Computed values

La3ScPt4 in P4/mmm by PBEsol => calculated energy gap 0.0 eV
SrCaPb2Te4 in Cmmm by evGW0@r2SCAN => calculated energy gap 1.5 eV
Hg3Zn3S2Se4 in Cm by HSEsol => calculated energy gap 1.0 eV
GeSi5 in P2/c, +3% biaxial strain in the (001) plane by LDA => calculated energy gap 0.0 eV
Cd2Ga2O5 in R3m, +3.6% shear strain between [0001] and [11-20] by HSE06 => calculated energy gap 1.3 eV
K3BiAs6Se12 in P-3, +2% uniaxial strain along [1-100] by vdW-DF-cx => calculated energy gap 1.4 eV
Pb3Sn2ZnS6 in C2/m by PBEsol0 => calculated energy gap 1.2 eV
YbAg2P2 in P-3m1 by PBEsol => calculated energy gap 0.0 eV
GaBP2 in P-4m2, on the lattice of GaBAs2 by TASK => calculated energy gap 1.3 eV
Y2Ru3RhB4C2 in C222 by LDA => calculated energy gap 0.0 eV
Cu4CdHgSn2Se4Te4 in Amm2, on the lattice of Cu4ZnHgSn2Se4Te4 by WC => calculated energy gap 0.0 eV
Ba2ZnGa in Imm2 by PBEsol => calculated energy gap 0.0 eV
La2Pd4P3 in I-4m2 by PBEsol+DMFT => calculated energy gap 0.0 eV
PdAg3 in P6_3/mmc by r²SCAN => calculated energy gap 0.0 eV
RuPt in P4/mmm, +3.38% shear strain between [001] and [100] by GW (G0W0 from PBE) => calculated energy gap 0.0 eV
CdF2, freestanding sheet by HSE06@PBE => calculated energy gap 5.9 eV